Simulation summary

Calculations on RuNi2 in C2/m with r2SCAN + SOC yield an orbital magnetic moment of ruthenium with spins along [0.28 0 1] of 0.001 μ_B and a Ru orbital moment for magnetization along [4 0 −1] of -0.006 μ_B.
With r2SCAN, we obtain for WZn2SrN4 in I-42m a m* (hole polaron) of 1.6 mₑ.
With r2SCAN+rVV10, we obtain for Ir2SrBaSi2 in P4mm a main component Vzz of the EFG tensor at Ir of 10.8 ×10²¹ V/m², a quadrupole asymmetry parameter for iridium of 0.12, a magnitude of CQ(Ir) of 213 MHz and a maximum iridium nuclear quadrupole resonance (NQR) frequency of 107 MHz.
Calculations on ZnCr4C2P in P-6m2 with r2SCAN + SOC yield a MAE/V of 0.78 MJ/m³ and a MAE of 0.11 meV per magnetic atom.
Calculations on orthorhombic Ru2Si3 with r2SCAN + SOC (remark: The undoped crystal's own electrons and holes change the coefficient by 10 μV/K or more up to 10¹⁸ per cm³ at 900 K, and the second set's often at heavier doping and lower temperature too. Those values hang on the gap, and on giving electrons and holes the same relaxation time. HSE06 gives these bands a gap of 1.08 eV) yield an undoped thermopower S at 300 K with relaxation time inversely proportional to the DOS of 1090 μV K⁻¹.
Calculations on Ir6RhFe5 in Cmmm with r2SCAN yield a main component Vzz of the EFG tensor at Rh of 2.64 ×10²¹ V/m².
Calculations on HfCrAgSe4 in Imma with r2SCAN + SOC yield a MAE/V of 0.0036 MJ/m³ and a MAE of 0.0037 meV per magnetic atom.
With DD-RSH-CAM, we obtain for Sb on Zr's site in monoclinic ZrO2 in P21/c a charge-state transition level (+1/−1) referenced to the VBM of 3.88 eV and a charge-state transition level (+1/−1) under the CBM of 2.43 eV.
With r2SCAN+U, we obtain for quadruple perovskite Mn4Cu3CaO12 (at T = 600 K) a heat-carrier mean free path (median) of 31 nm, a median group velocity vg of the heat carriers of 4.4 km s⁻¹ and a median relaxation time τ of the heat carriers of 6.8 ps.
Calculations on hole transport in Ga2Hf in I41/amd with r2SCAN + SOC (remark: The undoped crystal's own electrons and holes change the coefficient by 10 μV/K or more up to 10²¹ per cm³ at 300 K, up to 10²¹ at 600 K and up to 10²¹ at 900 K, and the second set's often at heavier doping and lower temperature too. Those values hang on the overlap, and on giving electrons and holes the same relaxation time. HSE06 gives these bands no gap) yield a thermoelectric power at 600 K and a carrier density of 1e+18 cm⁻³ of 8 μV K⁻¹, a thermoelectric power at 600 K and a carrier density of 1e+19 cm⁻³ of 8 μV K⁻¹ and a thermoelectric power at 600 K and a carrier density of 1e+20 cm⁻³ of 8 μV K⁻¹.
With r2SCAN + SOC, we obtain for AlFeSc2 in P4/mmm an orbital moment of Fe for c-axis magnetisation of 0.052 μ_B and an orbital moment of Fe for a-axis magnetisation of 0.057 μ_B.
With r2SCAN + SOC, we obtain for GaNi6Fe5 in Immm a MAE/V of 0.11 MJ/m³, a MAE of 0.0088 meV per magnetic atom, an anisotropy field of 0.18 T, a magnetic hardness parameter √(K/(μ₀M_s²)) of 0.24 and a theoretical maximum energy product of 201 kJ/m³.
Calculations on VAgBaS4 in P21/m with r2SCAN + SOC (remark: The undoped crystal's own electrons and holes change the coefficient by 10 μV/K or more up to 10¹⁸ per cm³ at 900 K, and the second set's often at heavier doping and lower temperature too. Those values hang on the gap, and on giving electrons and holes the same relaxation time. r2SCAN usually makes a gap too narrow. HSE06 gives these bands a gap of 1.83 eV) yield an undoped thermopower S at 600 K with relaxation time inversely proportional to the DOS of 0 μV K⁻¹ and an undoped thermopower S at 900 K with relaxation time inversely proportional to the DOS of 56 μV K⁻¹.
With r2SCAN, we obtain for Ca2PdAuN in P4/mmm a luminous transmittance of a 10 nm thick film of 39 %.
Calculations on Au-197 Moessbauer spectrometry of Au2Ag3Ba3 in Cmcm with r2SCAN yield a nuclear quadrupole splitting of Au of 2.44 mm/s, a main component Vzz of the EFG tensor at Au of 22.9 ×10²¹ V/m² and a quadrupole asymmetry parameter for gold of 0.16.
Calculations on InZnIrCa in C2/m with r2SCAN yield a main component Vzz of the EFG tensor at Ir of -5.36 ×10²¹ V/m² and a quadrupole asymmetry parameter for iridium of 0.36.
Calculations on Mg4P6N12Se in I-43m (at 600 K) with r2SCAN yield a percentage contribution of four-phonon processes to the scattering of heat-carrying phonons of 7 and an off-diagonal contribution to lattice thermal conductivity in percent of 4.
Calculations on monoclinic SrGa4O7 (001) covered by cubic LuPd (110) with r2SCAN+rVV10 yield an interface dipole Δ of -0.15 eV.
With r2SCAN + SOC, we obtain for NiRh2Pt9 in P4/mmm a MAE/V of -1.31 MJ/m³ and a MAE of -0.48 meV per magnetic atom.
With r2SCAN+rVV10, we obtain for PdSrBa3 in Pmn21 a magnitude of CQ(Pd) of 18.3 MHz and a maximum palladium nuclear quadrupole resonance (NQR) frequency of 5.36 MHz.
With r2SCAN, we obtain for BaAl2O4 in Ama2 (at 300 K) a lattice thermal conductivity along the a axis of 2.9 W/m·K, a LTC along the b-axis of 1.7 W/m·K and a lattice part of the thermal conductivity along c of 1.5 W/m·K.
Calculations on AuPd8Sb2 in C2/m with r2SCAN yield a main component Vzz of the EFG tensor at Au of -6.98 ×10²¹ V/m², a quadrupole asymmetry parameter for gold of 0.21, a magnitude of CQ(Au) of 92.4 MHz and a maximum gold nuclear quadrupole resonance (NQR) frequency of 46.5 MHz.
With r2SCAN + SOC, we obtain for InRuCoNb in F-43m a MAE/V of -0.23 MJ/m³ and a MAE of -0.088 meV per magnetic atom.
With r2SCAN, we obtain for Ti4ZrSe8 in R-3m a θCW of -41 K.